Formula  Symmetry  System  Functional  Remark  Result
m-HfO₂(1̄11) chlorinated to 9.2 Cl per nm²  -  reaction Hf* + 4 Cl* + 4 CH3COOH(g) → Hf vacancy + Hf(CH3COO)4(g) + 4 HCl(g) at a top Hf atom (originally bonded to 4 O and 3 Cl), A = 1.31 nm² per surface cell  ωB97M-V//r2SCAN+rVV10  r2SCAN+rVV10 missed its lab check on which materials etch; includes the strain of a crowded layer; may include a rearrangement of the surface  overall reaction energy per atom removed 1.15 eV
alpha-quartz SiO₂  #154  P–Sn defect pair (P_Si–Sn_Si), q = 0, point group C1  RPBE at r2SCAN's lattice  -  mean distance from P to 4 O neighbours (for the defect's P) 1.554 Å